compound & space group & case & theory & remark & result & experiment \\
\hline
Ca3 Ge1 O1 & Imma & - & DFT (PBEsol) & - & formation energy -1.63 eV/atom & - \\
monoclinic gallium oxide & - & (100) slab, 17.9 Å film & optB88-vdW & doubtful: it includes the strain energy of another functional's geometry & surface energy γ 0.75 J m-2 & - \\
β-gallium nitride & - & (110) slab, 4.8 Å film & HSE06@PBE & - & IP 6.45 eV & GaN (P63mc): ionisation energy 7.5 eV (p-type; sum of electron affinity and band gap) \\
Ta3Hf2MnSb2 & Pm & - & vdW-DF & - & magnetic moment 0.12 μB per atom & - \\